Calculated properties

Calculations on cubic STO (Pm$\bar{3}$m) (+0.8% biaxial strain in the (001) plane) with PBE yield a mass density of 4.922 g/cc, an average nearest-neighbor distance of 2.137 angstrom, a min. O–1NN distance of 1.961 angstrom, a d$_{max}$ from O to its first coordination shell of 1.986 angstrom and a strain perpendicular to the (001) plane of -0.487 %. Experiment gives unstrained SrTiO3 (Pm-3m) a density of 5.12 g/cm³ (293 K). With SevenNet-l3i5 (machine-learned potential), we obtain for NbMoRu$_{3}$Co$_{3}$ intermetallic (Pm) (remark: without LO-TO splitting) a maximum zone-center phonon frequency (no LO-TO splitting) of 243 cm⁻¹. With PBE, we obtain for Tl$_{3}$I$_{2}$Br (P$\bar{6}$m2) a lowest q = 0 optical phonon frequency ν$_{opt}$ (minus sign if imaginary) of 19.62 cm⁻¹ and a ⟨ε$_{∞}$⟩ of 5.084. With HSEsol, we obtain for HfTiSi$_{2}$O$_{8}$ (I$\bar{4}$m2) (+1.2% biaxial strain in the (001) plane) a calculated lowest direct bandgap of 4.080 eV. Calculations on Cu$_{2}$In$_{3}$ intermetallic (C2/m) with r²SCAN yield a min. In–1NN distance of 2.721 angstrom and a d$_{max}$ from In to its first coordination shell of 2.768 angstrom. Calculations on Si7Ge4Sn3 (Cm) with optB88-vdW yield a bulk modulus B$_{0}$ of 61 GPa. With GFN1-xTB (tight binding), we obtain for NbW3S7Se (Pm) (-0.75% uniaxial strain along [010]) a calculated bandgap of 0.00 eV. Calculations on cadmium zinc gallium oxide (CdZnGa$_{4}$O$_{8}$) (C2/m) (+1% biaxial strain in the (001) plane) with HSE06@PBE yield a calculated lowest direct bandgap of 2.266 eV. With LDA, we obtain for a nanosheet of BiSbS$_{3}$ (+0.8% biaxial strain in its plane) an energy relative to the unstrained structure of 0.919 meV per atom and a mean normal membrane stress (tension positive) of 0.795 N/m. Calculations on WHfS$_{3}$Se (P3m1) with LDA yield a heat of formation of -1.11 eV/atom. With LDA, we obtain for LaScBi2O6 (R3) a heat of formation of -2.45 eV/atom. Calculations on K2PtBr4 (P4/mmm) (+1.6% biaxial strain in the (001) plane) with PBE (remark: doubtful) yield a harmonic average of the effective mass of holes over crystal directions of 4.383 m0.